Computed values

We ran DFT (r2SCAN) on Mn$_2$Co$_3$Sb$_2$ (#160) and found that its maximum on-site magnetic moment is 3.65 Bohr magnetons, its μ$_{0M}$ is 1.04 T, its abs((N_↑ − N_↓)/(N_↑ + N_↓)) at E$_F$ is 72 % and its energy of the lowest non-ferromagnetic order relative to the ferromagnetic state is 22 meV per magnetic atom. In experiments on Co1.5MnSb (alloy, L2_1/C1_b), the saturation moment per atom is 1.4 μB.
When C$_5$H$_5$NBrCl (#11) is calculated with r2SCAN+D4, the formation enthalpy is -0.1 eV/atom.
When B2 RuGa (#221) is calculated with DFT (r2SCAN), the magnetic moment is 0.0 μ_B/atom.
We ran DFT (PBE) on NaTaF6 (Fm-3m) and found that its formation enthalpy is -3.3 eV/atom.
We ran DFT (r2SCAN) on BaMg$_2$AgIn (#107) and found that its formation enthalpy is -0.3 eV/atom.
We ran HSEsol on TlLaSe$_2$ (#141) and found that its computed E$_g$^dir is 1.84 eV, its calculated density is 6.93 g/cc and its energy relative to competing phases is 63 meV/atom.
When FePd2Be3 (P4/mmm) is calculated with DFT (r2SCAN), the atomic volume is 11 Å³ per atom.
We ran r2SCAN+rVV10 on Cs3W5S10F3 (P1) and found that its calculated density is 6.02 g/cc, its energy relative to competing phases is 56 meV/atom and its crystal binding energy relative to isolated atoms is 5.13 eV/atom.